DFT results

According to r²SCAN, Ni₄ZnCdO₈ (I4̄) (remark: doubtful: it includes the strain energy of another functional's geometry) has an alloy formation enthalpy from the I41/a parent compounds Ni₂ZnO₄ and Ni₂CdO₄ of 10.52 meV/atom.
According to PW91, a neutral cadmium vacancy defect (Vac_Cd) (site 5 of 6) in Cd₃S₂Se (Cm) (36-site supercell) (remark: doubtful) has a net μ_spin per cell of 0.316 μB and a maximum local spin moment of 0.061 μB.
At the GGA-PBEsol level, AgO(101) (P4₂/mmc) (d_slab = 8.3 Å) shows a surface formation energy of 0.56 J/m².
According to r2SCAN+D3(BJ), a neutral selenium antisite on the sulfur site (Se_S) in Mo₄SSe₄Te₃ (P3m1) (pure-element reservoirs, 48-atom supercell) has an energy of formation of 0.33 eV.
According to GGA-PBEsol, a neutral Cu vacancy in Cu2CdSnO4 (P312) (24-atom cell, from the pure elements) has an energy of formation of 1.03 eV.
According to LAK, ScVSi₂S₂ (P4mm) has a density of states N(E) averaged over approximately EF ± 0.4 eV of 0.400 states/eV per atom.
At the r²SCAN level, ordered CdSe₀.₂Te₀.₈(010) (R3m) (d_slab = 9.1 Å) shows a VBM depth below vacuum of 5.59 eV.
According to r²SCAN, ZrNiAl(101̄0) (P6̄2m) (d_slab = 6.0 Å) has a vacuum work function of 3.63 eV.